According to r2SCAN meta-GGA, Li₂AgCd intermetallic [F4̄3m, #216] has an energy of formation of -0.22 eV/atom.